DFT results

formula	symmetry	system	theory	remark	result
Ca6CoNiMn2O12	R32	-	PBEsol	not the ground state	spectral reflectance at 589 nm 18.56 %; refractive index at 589 nm 2.506; extinction coefficient k at 589 nm 0.133; refractive index at 193 nm 1.923; extinction coefficient k at 193 nm 1.057
IrCoNi2Al4(100)	I4mm	8.0 Å film	HSE06	-	vacuum work function 5.00 eV
Bi2Ge3O9	P63/m	Ag substituting for Bi, 1 in 4	PBEsol	-	net spin magnetisation per cell 2 μB; largest atomic spin magnetic moment 0.622 μB
ordered Hf0.5Ti1.5Al	P-3m1	-	N12	-	density of states within about 0.4 eV of the Fermi energy 1.046 states/eV per atom